Simulation summary

## mixed OH/H2O-terminated GaN(0001), 3:1 OH:H2O over the top Ga atoms, recoil ejection of Ga(OH) from the surface, kick along the outward normal to the group Ga(OH) as a whole, which has 3 Ga-N bonds to the surface and whose Ga lies 2.34 Å below the highest atom, 1.05 nm² cell at 0 K, one trajectory after a recoil of 11.01 eV
r²SCAN molecular dynamics results
E_k of Ga(OH) normal to the surface (t = 11.8 fs): 9.45 eV
E_k of Ga(OH) normal to the surface (t = 22.3 fs): 6.99 eV
E_k of Ga(OH) normal to the surface (t = 37.3 fs): 4.03 eV
E_k of Ga(OH) normal to the surface (t = 56.8 fs): 1.98 eV
E_k of Ga(OH) normal to the surface (t = 82.3 fs): 1.49 eV
E_k of Ga(OH) normal to the surface (t = 112.3 fs): 0.93 eV